First-principles data

A (110)-oriented surface of chalcopyrite GaP0.5As0.5 in I-42d (thickness t = 17.7 Å) was studied in PBE+D3, where its EA equals 4.1 eV. A (100)-oriented surface of Ga2AlP3 in I-4m2 (thickness t = 3.9 Å) was studied in HSE06@PBE, where its EA equals 3.4 eV. A (11-20)-oriented surface of MgZnSSe in P3m1 (thickness t = 16.1 Å) was studied in PBE, where its EA equals 3.8 eV. Within PBEsol+D3(BJ), a nanosheet of ordered InTe0.5Se0.5 in R3m (thickness of 3 layers) (remark: doubtful) is found to have an EA of 4.4 eV. A (010)-oriented surface of Al2GeSiO7 in Cm (thickness t = 3.9 Å) was studied in PBE, where its EA equals 4.5 eV. A nanosheet of PbSeO3 in P21/m (thickness of 3 layers) was studied in rVV10, where its EA equals 3.2 eV. Within PBE, a (10-10)-oriented surface of Al6SbP2As3 in P31m (thickness t = 6.0 Å) is found to have an EA of 4.4 eV. A (010)-oriented surface of InGa3As3Sb in Cm (thickness t = 8.3 Å) was studied in WC, where its EA equals 4.0 eV. A sheet of GeAsSe in Pnna (2 layers) was studied in LDA, where its EA equals 3.9 eV. A (11-20)-oriented surface of InGaAlP3 in P3m1 (thickness t = 7.9 Å) was studied in PBE, where its EA equals 4.1 eV. Within HSE06@PBE, a (11-20)-oriented surface of SnSi5 in P3m1 (film thickness: 6.0 Å, termination: H) is found to have an EA of 3.1 eV. Within r2SCAN, a (010)-oriented surface of LiAgTa2Te6 in C2/m (thickness t = 7.3 Å) is found to have an EA of 4.9 eV. Within HSE03, a (001)-oriented surface of rutile HfO2 (thickness t = 6.4 Å) is found to have an EA of 2.0 eV. In experiments on HfO2 (phase not stated), the electron affinity is 2.5 eV. A nanosheet of SnSe was studied in LDA, where its EA equals 3.7 eV. A nanosheet of AlOCl in Pmmn (thickness of 3 layers) was studied in LDA, where its EA equals 2.5 eV. The (11-20) surface of Pb4S2SeTe in R3m (6.6 Å film) was studied in r²SCAN0, where its EA equals 3.5 eV.